- orthorhombic Cs2TiS3 in Cmcm, orthorhombic: r2SCANh theoretical E_gap 2.25 eV
- NaLiGeF6 in P321: r2SCANh theoretical E_gap 8.63 eV
- hexagonal ScTa3N4 in P6_3/mmc, hexagonal: DFT-PBE theoretical E_gap 0.00 eV
- trigonal SbTeI in P3m1, trigonal: G0W0 with spin-orbit coupling theoretical E_gap 0.90 eV [experiment: SbTeI (phase not stated): optical gap 1.25 eV (along c, light polarised E parallel to c)]
- Na2BaAs2 in I4/mmm: DFT-HSE06 theoretical E_gap 0.10 eV
- CaAl2Si2O8 in P21: DD-r2SCANH theoretical E_gap 8.98 eV
- orthorhombic NaYb2F5 in Pbam, orthorhombic: DFT-HSE06 theoretical E_gap 2.65 eV
- monoclinic Gd2OS2 in P2_1/c, monoclinic: r2SCAN+rVV10 theoretical E_gap 2.70 eV